Calculated properties

Task: estimate the r2SCAN result for Ag₆Au₅Ga in #71.
Answer: colour CIELAB (L*) 92, colour CIELAB (a*) -2, colour CIELAB (b*) 12 and colour CIELAB (C*) 12

Task: estimate the HSE06 result for Sr₃TiRuO₇ in #107.
Answer: calculated gap of one spin 1.69 eV

Q: What does r2SCAN give for ScFeZn4 in F-43m?
A: The plasma frequency is 2.18 eV, the rms Fermi velocity is 2.57 ×10⁵ m/s and the resistivity times mean free path is 29.1 ×10⁻¹⁶ Ω m².

Task: estimate the r²SCAN+rVV10 result for H₂SO₅ in #61.
Answer: volume 10.2 Å³/atom